We ran PET-OMat-S (machine-learned potential) on the (0001) surface of gadolinium oxide (R-3c) (film thickness 5.0 Å) and found that its surface energy is 1.07 J/m2.
When the (001) surface of pyrite-type NiS2 (Pa-3) (8.3 Å film) is calculated with PBEsol, the surface energy is 0.36 J/m2.